Computed values

Formula	System	Theory	Remark	Arrhenius activation energy at 400 °C, relative to the adsorbed state [eV]	log10 of the attempt frequency for reaction from the adsorbed state in s⁻¹ at 400 °C	log10 of the rate constant from the adsorbed state in s⁻¹ at 400 °C	Decadic logarithm of the reverse reaction rate constant, k in s⁻¹, at 400 °C	log10 of the reactive sticking coefficient at 400 °C
amorphous SiO2 with 4.1 OH per nm²	reaction O-H* + MoO2Cl2 → O-MoO2Cl* + HCl at a full inhibitor layer of (dimethylamino)trimethylsilane (bound by SiMe3(NMe2) + H* → SiC3H9* + C2H7N; 2.8 per nm²), 1.45 nm² cell, gas at 10 Pa	transition-state theory on r2SCAN+rVV10	not checked against measurements; one patch of a glass that a learned potential made; the slab has a lower form; with estimated vibrations	1.03	11.4	3.7	8.1	-10.5